With r2SCAN+rVV10, we obtain for the band of the skeletal bend at C bonded to three C and Ru (the 3rd highest in wavenumber of 4 such; 2 modes per cell) at the reacting site after the step O-H* + Ru(EtCp)(dmpd) → O-Ru(dmpd)* + EtCpH (dmpd = 2,4-dimethylpentadienyl) on α-cristobalite SiO2(101) with 4.9 single silanols per nm² (1.6 nm² cell) (remark: not checked against measurements; the product may have lower forms) an IR intensity per cell with the field normal to the surface of 10 km/mol.